Computed values

With AM05, we obtain for a neutral In antisite on the Ru site in In₂Ru (P4/mmm) (24-atom host supercell) a density of states within about 0.4 eV of the Fermi level of 0.442 states/eV per atom.

Calculations on AlPt₂Mg (P4/mmm) with MGGAC yield a density of states within about 0.4 eV of the Fermi level of 0.270 states/eV per atom.

Calculations on a neutral Si monovacancy in CoIrCaSi₂ (I-4m2) (25-atom host supercell) with DFT (LDA) yield a density of states within about 0.4 eV of the Fermi level of 0.543 states/eV per atom.

With DFT-HSE06, we obtain for Al substituting for Cu in infinite-layer CuSrO₂ (P4/mmm) (8.33% Al substitution) a density of states within about 0.4 eV of the Fermi level of 0.129 states/eV per atom.

Calculations on CaCo2Si2N (I4/mmm) with optPBE-vdW yield a density of states within about 0.4 eV of the Fermi level of 0.473 states/eV per atom.

Calculations on a neutral Ag-on-Pd antisite in SrPdAg4 (P-6m2) (36-atom cell) with DFT-r2SCAN yield a density of states within about 0.4 eV of the Fermi level of 0.319 states/eV per atom.

Calculations on Sb substituting for Fe (15-fold site) in xifengite (Fe₅Si₃) (1/20 substitution) with HSEsol yield a density of states within about 0.4 eV of the Fermi level of 0.241 states/eV per atom, a spin polarisation near the Fermi level of -31.07 % and a largest spin moment on one atom of 2.744 μB.

Calculations on a neutral Ir monovacancy (next to 8 Ir and 4 Rh) in Rh₂Ir₃ (I4/mmm) (25-atom host supercell) with MS-B86bl yield a density of states within about 0.4 eV of the Fermi level of 1.070 states/eV per atom.

Calculations on C substituting for N in Zr2InN (P63/mmc) (1 in 8) with SCAN+rVV10 yield a density of states within about 0.4 eV of the Fermi level of 0.388 states/eV per atom.

Calculations on a neutral Au monovacancy in InAu₃ (Pm-3m) (32-atom host supercell) with DFT-HSE06 yield a density of states within about 0.4 eV of the Fermi level of 0.291 states/eV per atom.

With rVV10, we obtain for Ga substituting for Al in A15 Nb3Al (Pm-3n) (12.5% Ga) (remark: doubtful: the cells may differ in a second way, such as a distortion that only some of them made, so their differences needn't come from the stated change) a density of states within about 0.4 eV of the Fermi level of 1.259 states/eV per atom.

Calculations on Sb substituting for Nb in rock-salt NbC (1/16 substitution) with TM yield a density of states within about 0.4 eV of the Fermi level of 0.354 states/eV per atom.

Calculations on Ge substituting for C in Nb2AuC (P63/mmc) (1 in 8) with DFT-r2SCAN yield a density of states within about 0.4 eV of the Fermi level of 0.575 states/eV per atom.

Calculations on a neutral Zr monovacancy (17-fold site) in Sn₃Zr₅C (P6₃/mcm) (36-atom host supercell) with DFT-r2SCAN (remark: doubtful: the average over energy may be far from the value at the Fermi level itself, and can even change the other way) yield a density of states within about 0.4 eV of the Fermi level of 0.542 states/eV per atom.

Calculations on Mo substituting for Ta in TiTaCo2Al4 (Pmm2) (1 in 4) with DFT-HSE06 yield a density of states within about 0.4 eV of the Fermi level of 0.252 states/eV per atom.

With MS-PBEl, we obtain for Ga₃RuSc (Pm-3m) a density of states within about 0.4 eV of the Fermi level of 0.346 states/eV per atom.